{"compound": "CdGa2SnAs4", "space_group": "I-42m", "method": "r²SCAN", "net spin moment [Bohr magnetons per atom]": 0.00}